Calculated properties

r2SCAN gives La6Al2SiS14 (No. 143) a C11 of 112 GPa, a C12 of 40.3 GPa, a C13 of 45.2 GPa, a C33 of 80.7 GPa, a C44 of 34.4 GPa and a C14 of 2.2 GPa.
r2SCAN predicts that ScZn11Al (No. 12) has an interband imaginary permittivity ε″ at 0.5 eV of 53, an interband imaginary permittivity ε″ at 0.75 eV of 39, an interband imaginary permittivity ε″ at 1 eV of 43, an interband imaginary permittivity ε″ at 1.25 eV of 38, an interband imaginary permittivity ε″ at 1.5 eV of 41 and an interband imaginary permittivity ε″ at 2 eV of 42.
r2SCAN gives YPt4Ag (No. 216) a free-carrier plasma energy without interband screening of 5.07 eV, a Q_LSP (−ε′/ε″) at 633 nm of 0.12, a solar absorptivity of the opaque material of 37 %, a T_vis of a 10 nm film of 22 % and a mean ε2 over 800–2500 nm (interband only, no Drude term) of 38.
r2SCAN predicts that MgTiPd2Cu2Al2 (No. 115) has a partial DOS of Ti 3d states at EF per eV and Ti atom of 1.27, a partial DOS of Pd 4d states at EF per eV and Pd atom of 0.18, a partial DOS of Cu 3d states at EF per eV and Cu atom of 0.12 and a partial DOS of Al 3p states at EF per eV and Al atom of 0.38.
r2SCAN predicts that Co4PdGa5 (P4/mmm) has a mean Bader charge on cobalt atoms of -0.31 e, a mean Bader charge on palladium atoms of -0.55 e and a mean Bader charge on gallium atoms of 0.36 e.
r2SCAN predicts that CoIrZn6 (Pmm2) (remark: elastically unstable) has a ρ of 10.1 g/cc.
r²SCAN+U predicts that SrFe2(SeO3)4 (P2/m) has a C46 of -2.4 GPa.
r2SCAN gives Fr4TcO5 (No. 79) a calculated electronic band gap of 0.75 eV.
r²SCAN+U gives MgV5O12 (P1) a B0 of 69 GPa.
r²SCAN shifted to the HSE06 gap predicts that Pb4CmF11 (R3m) has a photon energy at which the direct absorption coefficient reaches 1 μm⁻¹ of 6.03 eV, a calculated excess of the optical onset over the energy gap of 0.21 eV, a photon energy at which the direct absorption coefficient reaches 10 μm⁻¹ of 6.22 eV, a direct-transition absorption coefficient α(589 nm) of 0.00 per μm and a photovoltaic efficiency limit of a 0.5 μm film from direct optical transitions of 0.0 %.
r²SCAN+U+rVV10 predicts that Rb3NaMn2Cl8 (No. 164) has a formation enthalpy of -1.94 eV per atom.
r²SCAN+U predicts that LiRaVF6 (No. 5) has an n-type DOS effective mass of 29 m₀, an effective DOS Nc (T = 300 K) of 4e+21 per cm³, an energy of the next same-spin conduction band above the lowest conduction band of 1.89 eV, an energy separation to the opposite-spin conduction band minimum of 1.25 eV, a DOS effective mass m*_DOS (holes) of 23 m₀ and a valence-band effective DOS at 300 K of 2.8e+21 per cm³.
r²SCAN+rVV10 gives NaCePo2 (No. 166) an n-type DOS effective mass of 23 m₀, an effective DOS Nc (T = 300 K) of 2.8e+21 per cm³, an energy of the next same-spin conduction band above the lowest conduction band of 0.00 eV, a DOS effective mass m*_DOS (holes) of 29 m₀, a valence-band effective DOS at 300 K of 3.9e+21 per cm³ and a valence-band separation Ev1 − Ev2 within the VBM spin channel of 0.49 eV.
r²SCAN+rVV10 gives Rb2S5 (No. 19) a C11 of 28.0 GPa, a C12 of 10.0 GPa, a C13 of 9.8 GPa, a C22 of 36.3 GPa, a C23 of 9.2 GPa and a C33 of 26.1 GPa.
r2SCAN gives cubic double perovskite Sr2AlSbO6 a K/G of 1.50, a longitudinal speed of sound of 7.50 km/s, a shear-wave speed cs of 4.46 km/s, a vm of 4.93 km/s, a Debye temperature θD of 646 K and a κ_min of 1.8 W/m·K.
r2SCAN gives MnPd9Bi2 (No. 123) a modulus of the Mn atomic spin moment with SO coupling of 4.27 μ_B.
r2SCAN gives NiCuGaAl (No. 216) a Bader volume averaged over Ni sites of 15.5 Å^3, a Bader volume averaged over Cu sites of 14.0 Å^3, a Bader volume averaged over Ga sites of 13.1 Å^3 and a Bader volume averaged over Al sites of 6.7 Å^3.
r2SCAN predicts that Ni2Pt5Zn (Pbam) has a D(EF) of 0.74 per eV per atom.
r2SCAN gives NaLa2PtO6 (No. 14) a ρλ along the worst axis of 313 ×10⁻¹⁶ Ω m² and a current spin polarization of -97 %.
r²SCAN+rVV10 gives ordered Sn0.5Ge0.5Te (No. 62) a DOS effective mass m*_DOS (holes) of 1.7 m₀, a valence-band effective DOS at 300 K of 5.5e+19 per cm³ and a valence-band separation Ev1 − Ev2 of 0.00 eV.
r2SCAN gives La2RhSi3 (No. 191) an abs. cross section per particle volume (small sphere in water, 400–700 nm) of 14 μm²/μm³ and an abs. cross section per particle volume (small sphere in water, 700–1350 nm) of 5.7 μm²/μm³.
r²SCAN+rVV10 predicts that C4H7N8NaO3 (No. 2) has a pressure derivative of the band gap of -67.7 meV/GPa, a calculated derivative of the band gap with respect to ln V of 1.55 eV, a calculated hydrostatic deformation potential of the lowest direct gap (dE/d ln V) of 1.31 eV and a bulk modulus of 22.9 GPa.
r²SCAN+rVV10 gives Ba2Ag2Br (R-3m) an interband imaginary permittivity ε″ at 3 eV of 2.9 and an interband imaginary permittivity ε″ at 5 eV of 2.8.
r2SCAN predicts that BaCa3Ge2 (Pmc21) has a Bader volume averaged over Ba sites of 31.0 Å^3, a Bader volume averaged over Ca sites of 17.0 Å^3 and a Bader volume averaged over Ge sites of 51.5 Å^3.